First-principles data

* OH adsorbed on hydroxylated hexagonal La2O3(0001), with 10.0 OH per nm², adsorbed without dissociation, 0.83/nm²: r²SCAN+rVV10 (remark: one of several forms of this termination; the surface is metastable, as it has a lower form) shortest bond from adsorbate O to surface La 2.48 Å, shortest hydrogen bond (O-H···O, from the surface's H to the acceptor) 1.89 Å, largest change in O-H bond length on adsorption -0.015 Å